First-principles data

Q: What does B3LYP-D4/C-PCM with no outer waters give for the [Ni(H3SiO4)(OH)(H2O)4] species in an aqueous medium (octahedral, triplet, ligand bound by 1 O, protonated at O ×3; ligand, in any protonation state: silicate)?
A: The distance between nickel and the coordinating oxygen of the ligand is 2.035 Å, the Ni–OH bond length is 2.019 Å, the length of the shortest Ni–OH₂ bond is 2.141 Å and the Ni–H2O bond length (max) is 2.154 Å.